DFT results

Compound, Symmetry, Case, Theory, Remark, Result
"the aqueous cleavage of the Si-O bond of Si(OH)-O at a corner of the cage Si4O6, whose other corners bear H (a cluster model of SiO2) by HF", -, "3 further explicit waters, etchant at 1 mol/L, associative path", LC-ωPBE-D3(BJ)/SMD//B3LYP-D4, this method missed its lab check, Gibbs free energy of association of the separated reactants into the reactant complex at 25 °C 24.1 kJ mol⁻¹; free energy of the Si–F bond-forming transition state TS1 relative to the isolated reactants at 25 °C 45.3 kJ mol⁻¹; Gibbs free energy of the intermediate (adduct) relative to the separated reactants at 25 °C 28.8 kJ mol⁻¹; G(product complex) − G(separated reactants) at 25 °C -57.0 kJ mol⁻¹
quartz (silicon(IV) oxide), "P3_221, No. 154", "magnesium on the silicon site paired with the hydrogen interstitial, charge 0, spin 1/2, about C1 symmetry, nucleus: O with 2 Si at 1.61 to 1.62 Å, 5.06 Å from the atom with the most spin", HSE06, -, ¹⁷O principal hyperfine coupling constant (smallest in magnitude) 0.04 MHz; ¹⁷O principal hyperfine coupling constant (middle by magnitude) -0.04 MHz; ¹⁷O HFC principal value Aii (greatest in magnitude) -18.0 MHz; A_iso^core(¹⁷O) 4.81 MHz
4H-SiC, P63mc, "O on C's site next to O on C's site, 4H polytype, charge +2, C1 symmetry, atom: the defect's O with the shorter distance to its nearest Si, with 3 Si as neighbours", RPBE at r2SCAN's lattice, -, Einstein frequency along the stiffest axis (all other atoms fixed) 569 cm⁻¹
gas-phase reaction SbH2(OMe) → SbH3 + HCHO, -, -, r2SCAN-D4//PBE0-D3(BJ), not checked against measurements, single-step enthalpy barrier at 298 K 225.6 kJ mol⁻¹